Calculated properties

GGA-PBEsol run on CoAl5 (P4/mmm), on the lattice of AgAl5 finished: average DOS within approximately ±0.2 eV of the Fermi level = 0.489 states/eV per atom
HSE run on In3Sc4N7 (I4/mmm), I4/mmm order with 19% unlike pairs finished: formation energy per atom = -1.10 eV per atom
GGA-PBEsol run on TaHfZr2C2N2 (C2/m) finished: atomic volume = 11.7 Å^3/atom
HSE run on Sn2Zn2Au2Sc3 (Cm) finished: formation energy per atom = -0.62 eV per atom
LDA run on Ta4BaO6 (P4/mmm) (remark: doubtful: it includes the strain energy of another functional's geometry) finished: formation energy per atom = -2.80 eV per atom
r2SCAN+rVV10 run on HfMo4SiN2 (P-6m2) finished: average DOS within approximately ±0.2 eV of the Fermi level = 0.746 states/eV per atom
GGA-PBEsol run on TaCs2Br6 (Fm-3m) finished: average DOS within approximately ±0.2 eV of the Fermi level = 1.014 states/eV per atom, VRH shear modulus G = 6.72 GPa, polycrystalline Young's modulus (Hill) = 16.96 GPa, elastic constant C11 = 18.33 GPa, elastic constant C12 = 8.65 GPa, elastic constant C44 = 8.37 GPa
N12 run on C18H12CuS12 (P-1) (remark: doubtful: it includes the strain energy of another functional's geometry) finished: formation energy per atom = 0.08 eV per atom
r²SCAN run on Al2GaC (R-3m) finished: average DOS within approximately ±0.2 eV of the Fermi level = 0.108 states/eV per atom
LDA run on Ga3PtRu2 (P4/mmm) (remark: doubtful: it includes the strain energy of another functional's geometry) finished: formation energy per atom = -0.43 eV per atom
GGA-PBEsol run on Ti2Co5NiAl4 (I4/mmm) finished: atomic volume = 11.8 Å^3/atom
r2SCAN+rVV10 run on Al2MgP2 (P6_3/mmc) finished: formation energy per atom = -0.56 eV per atom